According to r2SCANh, orthorhombic TiHfPb2O6 (Pmm2) (biaxially strained by -0.8% in the (001) plane) (remark: doubtful: the k-points may have missed a band edge, or a crossing of bands) has a computed smallest direct gap of 3.534 eV. According to PW91, Al3GaSb4 (P-43m) has a computed smallest direct gap of 0.754 eV.